Computed values

r²SCAN ΔSCF run on amorphous multicomponent oxide with In, Ga and Zn cations in a mole ratio of 5:1:6, In atom (with a share of the trapped electrons; neighbours O at 2.10, 2.16 and 2.23 Å; nearest metal Zn at 2.56 Å; 3.57 Å from the defect) at interstitial H (charge -1; as a hydroxyl; nearest metals In at 2.2 Å, Zn at 2.4 Å, Zn at 2.5 Å, In at 2.5 Å and In at 2.9 Å) (remark: not checked against measurements; a learned potential made the glass; metals trap two of the electrons, and in HSE06 such forms are almost never as stable as charge +1; includes a lasting rearrangement of the glass; without the cell's charged background, about 0.2 eV higher per unit of positive charge) finished: In 3d chemical shift in binding energy, referenced to the average of all In sites in the defect-free film = -0.42 eV
LAK ΔSCF on r²SCAN geometries run on amorphous multicomponent oxide with In, Ga and Zn cations in a mole ratio of 10:1:1, In atom (neighbours O at 2.11, 2.21, 2.22, 2.34 and 2.46 Å; H at 1.84 Å; nearest metal In at 3.36 Å; 1.84 Å from the defect) at an O vacancy holding two H (charge 0; as two H on metals; the missing O was bonded to 3 In; nearest metals In at 1.7 Å, In at 2.3 Å, In at 2.3 Å, In at 3.1 Å and In at 3.6 Å) (remark: not checked against measurements; a learned potential made the glass) finished: In 3d chemical shift in binding energy, referenced to the average of all In sites in the defect-free film = 0.33 eV
HSE06 ΔSCF run on a-SiO2/a-InGaZnO4 stack (model 2), In atom (bonded to 5 O at 2.07 to 2.23 Å; 4.9 Å into the amorphous InGaZnO4 from the interface) in a stack (remark: atoms' shifts narrowly missed their lab check; one small model of the interface) finished: In 3d binding energy shift relative to the average inside the amorphous InGaZnO4 = -0.19 eV
r²SCAN ΔSCF run on underdense amorphous InGaZnO4 of density 5.24 g/cm³, In atom (neighbours O at 2.09, 2.10, 2.15, 2.28, 2.34 and 2.40 Å; nearest metal Zn at 3.17 Å; 2.78 Å from the defect) at interstitial H (charge +1; as a hydroxyl; nearest metals Zn at 2.5 Å, Zn at 2.5 Å, In at 2.8 Å, In at 2.8 Å and Ga at 2.9 Å) (remark: not checked against measurements; a learned potential made the glass; includes a lasting rearrangement of the glass; without the cell's charged background, about 0.2 eV higher per unit of positive charge) finished: In 3d chemical shift in binding energy, referenced to the average of all In sites in the defect-free film = 0.26 eV
r²SCAN ΔSCF run on indium zinc oxide (amorphous, 1 In per 3 Zn), In atom (with a share of the trapped electrons; neighbours O at 2.14, 2.19 and 2.20 Å; nearest metal Zn at 2.86 Å; 1.7 Å from the defect) at an O vacancy (charge 0; the missing O was bonded to 1 In and 3 Zn; nearest metals In at 1.7 Å, Zn at 1.8 Å, Zn at 1.9 Å, Zn at 2.3 Å and Zn at 3.4 Å) (remark: not checked against measurements; a learned potential made the glass) finished: In 3d chemical shift in binding energy, referenced to the average of all In sites in the defect-free film = -0.37 eV
r²SCAN ΔSCF run on amorphous In2O3, In atom (neighbours O at 2.11, 2.13, 2.13, 2.20 and 2.27 Å; nearest metal In at 3.19 Å; 2.39 Å from the defect) at an O vacancy (charge +2; the missing O was bonded to 4 In; nearest metals In at 2.2 Å, In at 2.4 Å, In at 2.4 Å, In at 2.7 Å and In at 4.0 Å) (remark: not checked against measurements; a learned potential made the glass; without the cell's charged background, about 0.2 eV higher per unit of positive charge) finished: In 3d chemical shift in binding energy, referenced to the average of all In sites in the defect-free film = 0.23 eV
HSE06 ΔSCF on r²SCAN geometries run on indium gallium oxide (amorphous, 3 In per 1 Ga), In atom (neighbours O at 2.03, 2.08, 2.11, 2.12 and 2.31 Å; nearest metal In at 3.19 Å; 2.42 Å from the defect) at an O vacancy (charge +2; the missing O was bonded to 4 In; nearest metals In at 2.4 Å, In at 2.5 Å, In at 2.6 Å, In at 3.1 Å and In at 3.2 Å) (remark: not checked against measurements; a learned potential made the glass; includes a lasting rearrangement of the glass; without the cell's charged background, about 0.2 eV higher per unit of positive charge) finished: In 3d chemical shift in binding energy, referenced to the average of all In sites in the defect-free film = -0.01 eV
LAK ΔSCF on r²SCAN geometries run on amorphous multicomponent oxide with In, Ga and Zn cations in a mole ratio of 4:1:1, In atom (neighbours O at 2.06, 2.14, 2.14, 2.25 and 2.27 Å; H at 1.95 Å; nearest metal In at 3.20 Å; 1.95 Å from the defect) at an O vacancy holding two H (charge 0; as two H on metals; the missing O was bonded to 3 In and 1 Zn; nearest metals In at 2.1 Å, In at 2.1 Å, In at 2.1 Å, In at 3.3 Å and In at 3.8 Å) (remark: not checked against measurements; a learned potential made the glass; includes a lasting rearrangement of the glass) finished: In 3d chemical shift in binding energy, referenced to the average of all In sites in the defect-free film = -0.55 eV
HSE06 ΔSCF on r²SCAN geometries run on amorphous multicomponent oxide with In, Ga and Zn cations in a mole ratio of 1:3:6, In atom (with a share of the trapped electrons; neighbours O at 2.14, 2.20, 2.27 and 2.35 Å; nearest metal Zn at 2.58 Å; 3.4 Å from the defect) at an O vacancy holding one H (charge -1; as H on metal; the missing O was bonded to 1 In, 1 Ga and 1 Zn; nearest metals Ga at 2.1 Å, Zn at 2.3 Å, Zn at 3.1 Å, In at 3.4 Å and Zn at 3.5 Å) (remark: not checked against measurements; a learned potential made the glass; it may ionize in a larger cell; metals trap two of the electrons, and in HSE06 such forms are almost never as stable as charge +1; without the cell's charged background, about 0.2 eV higher per unit of positive charge) finished: In 3d chemical shift in binding energy, referenced to the average of all In sites in the defect-free film = -0.99 eV
HSE06 ΔSCF on r²SCAN geometries run on amorphous In-Ga-Zn oxide (In:Ga:Zn = 2:1:1), In atom (with a share of the trapped electrons; neighbours O at 2.11, 2.20, 2.23, 2.37 and 2.41 Å; nearest metal Ga at 2.87 Å; 1.83 Å from the defect) at an O vacancy (charge 0; the missing O was bonded to 1 In, 1 Ga and 1 Zn; nearest metals Ga at 1.4 Å, In at 1.8 Å, Zn at 2.0 Å, In at 3.6 Å and In at 3.8 Å) (remark: not checked against measurements; a learned potential made the glass) finished: In 3d chemical shift in binding energy, referenced to the average of all In sites in the defect-free film = -0.49 eV
LAK ΔSCF on r²SCAN geometries run on amorphous multicomponent oxide with In, Ga and Zn cations in a mole ratio of 2:1:2, In atom (neighbours O at 2.03, 2.14, 2.15 and 2.63 Å; H at 1.75 Å; nearest metal In at 2.99 Å; 1.75 Å from the defect) at an O vacancy holding one H (charge +1; as H on metal; the missing O was bonded to 2 In and 2 Zn; nearest metals In at 2.1 Å, In at 2.3 Å, Zn at 2.5 Å, Zn at 3.1 Å and In at 3.7 Å) (remark: not checked against measurements; a learned potential made the glass; without the cell's charged background, about 0.2 eV higher per unit of positive charge) finished: In 3d chemical shift in binding energy, referenced to the average of all In sites in the defect-free film = -0.01 eV
r²SCAN ΔSCF run on indium phosphide, V_In–O_P, charge -2, atom: In with 1 O at 2.17 Å and 3 P at 2.58 Å, 2.2 Å from the defect (remark: such values missed their lab check, which had only other elements; one k-point can split like atoms by about 0.3 eV) finished: EB(In 3d) − EB(In 3d, perfect crystal) = -0.14 eV, initial-state contribution to the In 3d core-level shift relative to the perfect crystal = -0.30 eV, final-state term of the In 3d CLS (referenced to the defect-free bulk) = 0.16 eV